At the PBEsol+DMFT at 600 K with a fixed double counting, paramagnetic level, Ni3 Pd4 Zn1 (P4/mmm) (double counting: fixed, kelvin: 600) shows a paramagnetic DMFT band gap of 0.0 eV, an effective mass enhancement from dynamical mean-field theory of 2.40, a DMFT electronic specific heat coefficient per formula unit of 74.0 mJ/(mol K²), a largest screened local moment along one axis from paramagnetic DMFT of 0.60 μB and a largest equal-time local moment ⟨m_z²⟩^(1/2) from dynamical mean-field theory (DMFT) of 1.05 μB.